crystal, space group, case, functional, surface energy [J/m2]
IrAsTe(001) surface, "P2_13, #198", 9.2-Å-thick slab, DFT-HSE06, 1.22